First-principles data

Calculations on gaseous TiH⁻ (triplet, anion of: titanium monohydride) with PBE0-D3(BJ)//ωB97X-D3(BJ) (remark: the singlet is spin-contaminated, so the true gap is probably about twice this) yield an electronic energy difference (singlet minus triplet) of 0.50 eV.

Calculations on an O atom (bonded to 2 In and 1 Ga; 2.76 Å from the defect) at interstitial H (charge -1; as H on metal; nearest metals Zn at 1.7 Å, In at 2.0 Å, In at 2.6 Å, Zn at 3.0 Å and Ga at 3.1 Å) in amorphous mixed oxide of indium, gallium and zinc in the atomic proportions 1:2:1 with r²SCAN (remark: not checked against measurements; a learned potential made the glass; usually not the lowest form at this charge; without the cell's charged background, about 0.2 eV higher per unit of positive charge; with the core hole its sign may differ) yield an initial-state O 1s core-level shift (CLS) from the mean O binding energy in the defect-free film of -0.24 eV and a ΔE_B(O 1s, initial state) with respect to the same site in the defect-free cell of -0.16 eV.

With rev-vdW-DF2, we obtain for the band of the skeletal bend at C bonded to three C and N (mixed with the skeletal bend at Mo bonded to three N and O; rock of CH3 bonded to C; the 3rd highest in wavenumber of 3 such; 4 modes per cell) at the reacting site after the step O-H* + Mo(NtBu)2(NMe2)2 → O-Mo(NtBu)2(NMe2)* + HNMe2 on low-cristobalite SiO₂(101) (single-silanol coverage: 4.9 nm⁻²) (cell area 1.6 nm²) (remark: such values missed their lab check in r2SCAN+rVV10; the product may have lower forms; less sure, as it couples to atoms that were held) an intensity-weighted mean harmonic frequency of 363 1/cm.

Calculations on interstitial H in a stack of monoclinic HfO2(010) between TiN(001) electrodes with 3.7 more O per nm² (2.7 Å inside the electrode from interface 1, 9.4×10¹³ per cm²) with r²SCAN (remark: one site in one model; not checked against measurements) yield a formation energy at the Fermi energy of the electrode, using the H₂ molecule as the chemical potential reference of 2.29 eV.